Calculated properties

Task: estimate the SevenNet-l3i5 (machine-learned potential) result for trigonal Ag1 Al1 Cu2 (P3m1, no. 156) (remark: without LO-TO splitting).
Answer: highest Γ-point phonon frequency 263 cm⁻¹